Compound & Space group & Method & Theoretical band gap [eV] \\
\hline
rhombohedral NaBiSSe & R3m & HSE06@PBE & 1.9 \\
orthorhombic In$_{2}$VPO$_{8}$ & Amm2 & GW (G0W0@PBE) & 4.7 \\